Simulation summary

Calculations on Fe2PtNi9 (P-3m1) with SevenNet-0 (machine-learned potential) yield an atomic volume of 11.3 Å^3/atom.

With PBE+D3(BJ), we obtain for a neutral Te-site vacancy (v_{Te}) (site 3 of 3) in V2SeTe3 (P3m1) (24-atom cell) a mean outward NN displacement Δr around the defect of 0.330 Å and a maximum host-atom displacement Δr_max of 1.952 Å.

With PBEsol, we obtain for the (100) facet of WMo2 (Fmmm) (7.8 Å film) an average DOS within approximately ±0.2 eV of the Fermi level of 1.166 states/eV per atom.

Calculations on a Cd-on-In substitution (Cd_{In}) (next to 3 As and 1 P) in InGaPAs (P3m1) (1 in 8) with PBEsol yield an a-axis length of 4.030 Å, a unit-cell parameter c of 13.56 Å, an average nearest-neighbor distance at the 4-coordinate dopant site of 2.547 Å and a per-atom volume change ΔV/V0 of -0.862 %.

Calculations on neutral F at an interstitial site (F_{i}) in 1T-TiSe2 (27-atom cell) with LDA yield an average DOS within approximately ±0.4 eV of the Fermi level of 0.298 states/eV per atom.

With PBEsol, we obtain for NaLi3Nb4O12 (C2) a ΔEf of -2.58 eV atom⁻¹.

With HSEsol, we obtain for the (100) facet of Na4MgTe2Cl2 (I4/mmm) (11.8 Å film) an EA of 2.71 eV.

With WC, we obtain for the (010) facet of AgGaAsBr (Cc) (4.2 Å film) an EA of 3.38 eV.

Calculations on A15 Ti3Ir with PBEsol yield an average DOS within approximately ±0.4 eV of the Fermi level of 1.334 states/eV per atom.

When undoped ZnS0.5Te0.5 (alloy) is measured, the band gap is 2.36 eV. Calculations on a neutral H interstitial in Zn2STe (P3m1) (36-atom cell) with PBEsol yield a computed widest band gap in the vicinity of the Fermi level of 0.729 eV and a computed energy separation between the highest filled and lowest empty states of 0.000 eV.

Calculations on Fe6CoPdNi2 (P4mm) with r²SCAN yield an a-axis length of 2.731 Å and a unit-cell parameter c of 16.01 Å.

With PBEsol, we obtain for ScInAl2O6 (R3) a conduction-band effective mass of 0.39 m0.